compound & case & functional & remark & energy of solution of silicon from α-cristobalite, releasing monoclinic ZrO$_{2}$ [eV per Si] & change in the vacuum level difference across the slab relative to the undoped slab (surface closer to the dopants minus surface farther away) [eV] \\
\hline
M-phase (P21/c) ZrO$_{2}$ (-111) film with 6 layers of metal ions and vacuum on both sides & bare, doped with 1 Si for Zr per 44 Å² cell, dopants in the outermost cation layer & PBEsol on r²SCAN+rVV10 geometries & not checked against measurements & 0.883 & 0.65 \\